First-principles data

In4SiGeS2Te4 (space group Amm2), at 0.5 GPa by PET-MAD-S 1.6 (machine-learned potential) => volume 26.3 Å³/atom
Zn3InAlSeS5 (space group R3) by optB88-vdW => formation energy -0.95 eV/atom
Hf<sub>2</sub>ZrSeTe<sub>5</sub> (space group P3m1), at a pressure of 2 GPa by HSE06+D3(BJ) => density of states within about 0.2 eV of the Fermi level 0.196 states/eV per atom
CaInGe (space group P6<sub>3</sub>/mmc) by r2SCAN => lowest optical phonon at the zone centre (negative if imaginary) -73.65 cm⁻¹